interstitial O near the a-HfO2/a-In3GaZn2O8 interface, 5.4 Å deep in the amorphous In3GaZn2O8 measured from interface #2, number of bonds: 2 to O for charge +2 e, 2 to In and 1 to Zn for charge -2 e by r²SCAN (remark: one site in one model; a metastable level in HSE06; the glass itself may hold the carrier; its depth differs with its charge; the same calculation in HSE06 missed its lab check) -> (+2/+1) charge transition level above the a-In3GaZn2O8 VBM 0.04 eV
interstitial O near the a-Al2O3/a-In3GaZn2O8 interface, interface 1, depth 2.3 Å (a-Al2O3), coordinated by 2 O at charge +2 and by 1 Al, 1 In, 1 Zn at charge -2 by r²SCAN (remark: one site in one model; one charge is only metastable; the glass itself may hold the carrier; not converged with the cell's size; its depth differs with its charge; the same calculation in HSE06 missed its lab check) -> (+2/+1) charge transition level above the a-In3GaZn2O8 VBM -0.15 eV